Calculated properties

[HSE06 on r2SCAN geometries] low-density amorphous InGaZnO4 (5.53 g/cm³), In atom (neighbours O at 2.11, 2.12, 2.17, 2.21 and 2.31 Å; H at 1.91 Å; nearest metal Ga at 3.27 Å; 1.92 Å from the defect) at interstitial H (charge -1; as H on metal; nearest metals In at 1.9 Å, In at 2.0 Å, Zn at 2.2 Å, Ga at 3.2 Å and Zn at 3.3 Å) (remark: such values missed their lab check, which had only other elements; a learned potential made the glass; usually not the lowest form at this charge): quadrupole coupling C_Q of ¹¹⁵In = 191 MHz, field-gradient asymmetry η = 0.63